Computed values

HSE06 on r2SCAN geometries gives a Zn atom (bonded to 4 O; 3.04 Å from the defect) at an O vacancy (charge +2; the missing O was bonded to 1 Ga and 2 Zn; nearest metals Ga at 2.0 Å, Ga at 3.0 Å, Zn at 3.0 Å, Zn at 3.0 Å and Ga at 3.1 Å) in amorphous phase of InGaZnO₄ (270 K/ps quench) (remark: such values missed their lab check; a learned potential made the glass; includes a lasting rearrangement of the glass) a quadrupole coupling C_Q of ⁶⁷Zn of 23.1 MHz.
LAK on r2SCAN geometries gives a Zn atom (bonded to 4 O at 1.91 to 2.01 Å) in amorphous indium gallium zinc oxide with an atomic ratio of In:Ga:Zn = 2:1:1 (non-defective cell, melt-quench realization 3) (remark: such values missed their lab check; a learned potential made the glass) a quadrupole coupling C_Q of ⁶⁷Zn of -17.3 MHz.
r²SCAN predicts that a Zn atom (bonded to 4 O; 1.97 Å from the defect) at an O vacancy (charge 0; the missing O was bonded to 1 In, 1 Ga and 1 Zn; nearest metals In at 1.9 Å, Zn at 2.0 Å, Ga at 2.0 Å, Zn at 3.2 Å and Zn at 3.3 Å) in amorphous In-Ga-Zn oxide (In:Ga:Zn = 1:1:4) (remark: such values missed their lab check; a learned potential made the glass; it may ionize in a larger cell) has a quadrupole coupling C_Q of ⁶⁷Zn of 17.2 MHz and a field-gradient asymmetry η of 0.64.
HSE06 on r2SCAN geometries gives a Zn atom (bonded to 4 O; 3.67 Å from the defect) at an O vacancy holding two H (charge 0; as two H on metals; the missing O was bonded to 2 Ga and 1 Zn; nearest metals Ga at 1.8 Å, Zn at 1.9 Å, Ga at 2.2 Å, Zn at 3.2 Å and Ga at 3.2 Å) in amorphous GaZnO_x (Ga/Zn = 1/1) (remark: such values missed their lab check; a learned potential made the glass) a quadrupole coupling C_Q of ⁶⁷Zn of 9.5 MHz.
HSE06 on r2SCAN geometries gives a Zn atom (bonded to 4 O; 3.00 Å from the defect) at an O vacancy holding two H (charge 0; as two H on metals; the missing O was bonded to 1 In and 3 Zn; nearest metals Zn at 1.8 Å, In at 2.1 Å, Zn at 2.1 Å, Zn at 2.6 Å and Zn at 3.5 Å) in amorphous indium gallium zinc oxide with an atomic ratio of In:Ga:Zn = 1:1:2 (remark: such values missed their lab check; a learned potential made the glass) a quadrupole coupling C_Q of ⁶⁷Zn of 25.2 MHz.
HSE06 on r2SCAN geometries gives a Zn atom (neighbours O at 2.00, 2.02, 2.03 and 2.47 Å; H at 1.66 Å; nearest metal Zn at 3.00 Å; 1.66 Å from the defect) at interstitial H (charge -1; as H on metal; nearest metals Zn at 1.7 Å, In at 2.0 Å, Zn at 2.4 Å, Ga at 3.2 Å and In at 3.2 Å) in amorphous indium gallium zinc oxide with an atomic ratio of In:Ga:Zn = 4:2:3 (remark: such values missed their lab check; a learned potential made the glass; usually not the lowest form at this charge) a quadrupole coupling C_Q of ⁶⁷Zn of 9.7 MHz and a field-gradient asymmetry η of 0.75.
HSE06 on r2SCAN geometries gives a Zn atom (bonded to 4 O; 3.73 Å from the defect) at an O vacancy (charge +2; the missing O was bonded to 4 Zn; nearest metals Zn at 2.1 Å, Zn at 2.5 Å, Zn at 2.6 Å, Zn at 2.7 Å and Zn at 3.7 Å) in amorphous In-Zn oxide (In:Zn = 1:5) (remark: such values missed their lab check; a learned potential made the glass; includes a lasting rearrangement of the glass) a quadrupole coupling C_Q of ⁶⁷Zn of 22.4 MHz.
r²SCAN predicts that a Zn atom (bonded to 4 O; 2.39 Å from the defect) at an O vacancy holding two H (charge +2; as one H on metal and a hydroxyl; the missing O was bonded to 3 Ga; nearest metals Ga at 1.6 Å, Ga at 2.0 Å, Ga at 2.3 Å, Zn at 3.1 Å and Ga at 3.2 Å) in amorphous GaZnO_x (Ga/Zn = 2/1) (remark: such values missed their lab check; a learned potential made the glass) has a quadrupole coupling C_Q of ⁶⁷Zn of -24.6 MHz and a field-gradient asymmetry η of 0.14.
HSE06 on r2SCAN geometries gives a Zn atom (bonded to 3 O; to 4 O without the defect; 2.59 Å from the defect) at an O vacancy holding two H (charge 0; as two H on metals; the missing O was bonded to 2 In and 2 Zn; nearest metals In at 2.2 Å, In at 2.2 Å, Zn at 2.6 Å, Zn at 3.1 Å and In at 3.7 Å) in amorphous indium gallium zinc oxide with an atomic ratio of In:Ga:Zn = 2:1:2 (remark: such values missed their lab check; a learned potential made the glass; the sign means little, as η is near 1) a quadrupole coupling C_Q of ⁶⁷Zn of -44.6 MHz.
r²SCAN gives a Zn atom (neighbours O at 1.93, 2.09 and 2.12 Å; H at 1.62 Å; nearest metal Zn at 2.94 Å; 1.62 Å from the defect) at an O vacancy holding two H (charge 0; as two H on metals; the missing O was bonded to 1 In, 1 Ga and 2 Zn; nearest metals Ga at 1.9 Å, Zn at 2.1 Å, Zn at 2.1 Å, In at 2.4 Å and Zn at 3.3 Å) in amorphous In-Ga-Zn oxide (In:Ga:Zn = 2:1:3) (remark: such values missed their lab check; a learned potential made the glass) a quadrupole coupling C_Q of ⁶⁷Zn of -27.0 MHz and a field-gradient asymmetry η of 0.27.
LAK on r2SCAN geometries gives a Zn atom (bonded to 5 O; 3.28 Å from the defect) at an O vacancy holding one H (charge +1; as H on metal; the missing O was bonded to 1 In, 1 Ga and 1 Zn; nearest metals Zn at 1.7 Å, Ga at 2.0 Å, In at 2.6 Å, Ga at 3.1 Å and Ga at 3.2 Å) in amorphous indium gallium zinc oxide with an atomic ratio of In:Ga:Zn = 1:3:2 (remark: such values missed their lab check; a learned potential made the glass) a quadrupole coupling C_Q of ⁶⁷Zn of 17.5 MHz.
HSE06 on r2SCAN geometries gives a Zn atom (bonded to 4 O at 1.89 to 2.01 Å) in amorphous InZnO_x (In/Zn = 1/1) (non-defective cell, melt-quench realization 4) (remark: such values missed their lab check; a learned potential made the glass) a quadrupole coupling C_Q of ⁶⁷Zn of 26.3 MHz.
r²SCAN gives a Zn atom (bonded to 4 O at 1.93 to 2.02 Å) in amorphous GaZnO_x (Ga/Zn = 1/2) (non-defective cell, melt-quench realization 1) (remark: such values missed their lab check; a learned potential made the glass) a quadrupole coupling C_Q of ⁶⁷Zn of 15.9 MHz and a field-gradient asymmetry η of 0.34.
LAK on r2SCAN geometries predicts that a Zn atom (bonded to 4 O; 3.58 Å from the defect) at an O vacancy holding one H (charge -1; as H on metal; the missing O was bonded to 2 In, 1 Ga and 1 Zn; nearest metals Ga at 2.0 Å, In at 2.2 Å, In at 2.2 Å, Zn at 2.3 Å and In at 3.4 Å) in amorphous indium gallium zinc oxide with an atomic ratio of In:Ga:Zn = 5:1:3 (remark: such values missed their lab check; a learned potential made the glass; it may ionize in a larger cell; metals trap two of the electrons, and in HSE06 such forms are almost never as stable as charge +1) has a quadrupole coupling C_Q of ⁶⁷Zn of 29.1 MHz.
r²SCAN predicts that a Zn atom (bonded to 4 O at 1.91 to 2.02 Å) (the higher in coupling of 2 such) in amorphous indium gallium zinc oxide with an atomic ratio of In:Ga:Zn = 1:3:6 (non-defective cell, melt-quench realization 1) (remark: such values missed their lab check; a learned potential made the glass; the sign means little, as η is near 1) has a quadrupole coupling C_Q of ⁶⁷Zn of 16.8 MHz and a field-gradient asymmetry η of 0.96.
LAK on r2SCAN geometries gives a Zn atom (bonded to 4 O; to 5 O without the defect; 3.99 Å from the defect) at an O vacancy (charge +2; the missing O was bonded to 4 Zn; nearest metals Zn at 1.9 Å, Zn at 2.4 Å, Zn at 2.7 Å, Zn at 2.8 Å and Ga at 3.1 Å) in amorphous GaZnO_x (Ga/Zn = 1/5) (remark: such values missed their lab check; a learned potential made the glass; includes a lasting rearrangement of the glass; the sign means little, as η is near 1) a quadrupole coupling C_Q of ⁶⁷Zn of 20.9 MHz.